Computed values

| crystal | symmetry | system | theory | remark | result | observed |
|---|---|---|---|---|---|---|
| ScAlB₂N₄ | P3m1 | - | DFT-PBEsol | - | mass density 3.452 g/cm3; average nearest-neighbour interatomic distance 1.668 angstrom; lattice constant a 2.922 angstrom; cell length c 9.730 angstrom; mean Sc-site bond distance (CN = 4) 1.998 angstrom | - |
| LaAlO3 | I4/mcm | - | DFT-PBE | - | mass density 6.381 g/cm3; average nearest-neighbour interatomic distance 2.042 angstrom; lattice constant a 5.387 angstrom; cell length c 7.672 angstrom; shortest Al nearest-neighbor distance 1.918 angstrom | LaAlO3 (perovskite, R-3c): density 6.532 g/cm³ (from unit-cell volume) |
| Hf₃Si₃P₈ | C2 | - | DFT-r2SCAN | - | mass density 5.141 g/cm3; average nearest-neighbour interatomic distance 2.336 angstrom; lattice constant a 11.32 angstrom; cell parameter along the b axis 8.578 angstrom; cell length c 7.604 angstrom; β (conventional cell) 130.6 ° | - |
| BiFeO3 | R3c | - | DFT-PBEsol | not the ground state | mass density 9.022 g/cm3; average nearest-neighbour interatomic distance 2.030 angstrom; lattice constant a 5.460 angstrom; cell length c 13.38 angstrom; mean Bi-site bond distance (CN = 6) 2.403 angstrom | density 8.38 g/cm³ (bulk), a = 5.581, c = 13.876 Å (rhombohedral perovskite, 298 K) |
| InGaAsSb | Cm | - | r2SCAN+rVV10 | - | mass density 5.583 g/cm3; average nearest-neighbour interatomic distance 2.559 angstrom; lattice constant a 15.99 angstrom; cell parameter along the b axis 4.289 angstrom; cell length c 7.455 angstrom; β (conventional cell) 117.5 ° | - |
| Li₆SiWSe₈ | P4̄2m | - | DFT-PBE | - | mass density 3.017 g/cm3; average nearest-neighbour interatomic distance 2.414 angstrom; lattice constant a 6.282 angstrom; cell length c 12.35 angstrom; mean distance between the Se site and its first-shell neighbors 2.461 angstrom | - |
| 4H-SiC | - | initialized in the P63mc phase | DFT-PBEsol | - | mass density 3.221 g/cm3; average nearest-neighbour interatomic distance 1.885 angstrom; lattice constant a 3.078 angstrom; cell length c 10.08 angstrom; shortest Si nearest-neighbor distance 1.883 angstrom | density 3.21 g/cm³ (mixed 4H and 6H, ceramic, sintered with 1.5 wt% C added, about 0.6 wt% O in powder), a = 3.073, c = 10.05 Å (4H) |
| Ba₃CdP₂O | P4/mmm | - | DFT-PBE | - | mass density 4.330 g/cm3; average nearest-neighbour interatomic distance 2.587 angstrom; lattice constant a 4.608 angstrom; cell length c 10.88 angstrom; mean Cd-site bond distance (CN = 2) 2.402 angstrom | - |
| cubic perovskite SrNbO₃ | Pm3̄m | ε_biax = +1% in the (001) plane | DFT-PBE | - | mass density 5.586 g/cm3; average nearest-neighbour interatomic distance 2.203 angstrom; smallest first-neighbour distance of strontium 2.878 angstrom; distance from Sr to its farthest first-shell neighbor 2.901 angstrom; relative change in the (001) interplanar spacing -0.612 % | - |
| Fe₂SnPb | P6̄m2 | - | DFT-PBEsol | - | mass density 10.10 g/cm3; average nearest-neighbour interatomic distance 2.642 angstrom; lattice constant a 5.316 angstrom; cell length c 8.816 angstrom; mean Pb-site bond distance (CN = 6) 2.681 angstrom | - |
| Pd₂PtNi₅ | Cmmm | - | DFT-PBEsol | - | mass density 11.98 g/cm3; average nearest-neighbour interatomic distance 2.539 angstrom; lattice constant a 7.164 angstrom; cell parameter along the b axis 7.367 angstrom; cell length c 3.685 angstrom; mean Pd-site bond distance (CN = 12) 2.582 angstrom | - |
| CdBeSSe | P3m1 | - | DFT-PBEsol | - | mass density 4.705 g/cm3; average nearest-neighbour interatomic distance 2.285 angstrom; lattice constant a 3.798 angstrom; cell length c 6.567 angstrom; mean Be-site bond distance (CN = 4) 2.252 angstrom | - |
| willemite-II Si₃N₄ | - | - | DFT-PBE | - | mass density 3.412 g/cm3; average nearest-neighbour interatomic distance 1.756 angstrom; lattice constant a 6.488 angstrom; mean Si-site bond distance (CN = 4) 1.756 angstrom | Si3N4 (phase not stated): density 3.18 g/cm³ (whiskers) |
| SiZrCN | P4/mmm | - | DFT-PBEsol | - | mass density 5.482 g/cm3; average nearest-neighbour interatomic distance 2.161 angstrom; lattice constant a 3.055 angstrom; cell length c 4.715 angstrom; mean Si-site bond distance (CN = 6) 2.226 angstrom | - |
| Hf₃SnO₈ | Immm | - | DFT-PBEsol | - | mass density 8.776 g/cm3; average nearest-neighbour interatomic distance 2.071 angstrom; lattice constant a 6.404 angstrom; cell parameter along the b axis 6.779 angstrom; cell length c 6.818 angstrom; mean Sn-site bond distance (CN = 6) 2.079 angstrom | - |
| TiC | P3m1 | - | DFT-PBE | - | mass density 4.375 g/cm3; average nearest-neighbour interatomic distance 2.051 angstrom; lattice constant a 3.187 angstrom; cell length c 12.92 angstrom; mean Ti-site bond distance (CN = 4) 2.104 angstrom | TiC (cubic, Fm-3m): density 4.93 g/cm³ (293 K) |
| ReCu₂Cl₆ | R3̄ | - | r2SCAN+rVV10 | not the ground state | mass density 4.581 g/cm3; average nearest-neighbour interatomic distance 2.240 angstrom; lattice constant a 6.195 angstrom; cell length c 17.21 angstrom; mean Cu-site bond distance (CN = 3) 2.224 angstrom | - |
| Y₃InN₄ | R3̄m | - | DFT-r2SCAN | - | mass density 6.425 g/cm3; average nearest-neighbour interatomic distance 2.411 angstrom; lattice constant a 3.443 angstrom; cell length c 33.05 angstrom; mean In-site bond distance (CN = 6) 2.389 angstrom | - |
| CaCuSnO₄ | I4mm | - | DFT-PBEsol | - | mass density 5.830 g/cm3; average nearest-neighbour interatomic distance 2.043 angstrom; lattice constant a 3.766 angstrom; cell length c 11.50 angstrom; mean Sn-site bond distance (CN = 4) 2.112 angstrom | - |
| Ca₃HgO₄ | P4/mmm | - | DFT-PBEsol | - | mass density 5.832 g/cm3; average nearest-neighbour interatomic distance 2.354 angstrom; lattice constant a 3.389 angstrom; cell length c 9.541 angstrom; mean Hg-site bond distance (CN = 6) 2.412 angstrom | - |
| Cu5Pt3 | P-6m2 | - | DFT-PBE | - | mass density 13.14 g/cm3; average nearest-neighbour interatomic distance 2.455 angstrom; lattice constant a 4.160 angstrom; cell length c 7.611 angstrom; mean distance between the Pt site and its first-shell neighbors 2.671 angstrom | - |
| SnS₂ | I4̄2d | - | DFT-PBEsol | - | mass density 3.705 g/cm3; average nearest-neighbour interatomic distance 2.410 angstrom; cell length c 10.05 angstrom; mean Sn-site bond distance (CN = 4) 2.410 angstrom | SnS2 (P-3m1): density 4.5 g/cm³ (288 to 298 K) |
| HfV3Se8 | P1 | - | DFT-PBEsol | - | mass density 6.665 g/cm3; average nearest-neighbour interatomic distance 2.494 angstrom; lattice constant a 6.089 angstrom; cell parameter along the b axis 6.214 angstrom; cell length c 6.425 angstrom; mean V-site bond distance (CN = 7) 2.560 angstrom | - |
| γ'-MoC | - | - | DFT-PBEsol | - | mass density 8.766 g/cm3; average nearest-neighbour interatomic distance 2.180 angstrom; lattice constant a 2.890 angstrom; cell length c 11.31 angstrom; mean C-site bond distance (CN = 6) 2.187 angstrom | a = 2.932, c = 10.97 Å (γ′, hexagonal, x-ray diffraction); MoC (phase not stated): density 8.5 g/cm³ (pycnometry) |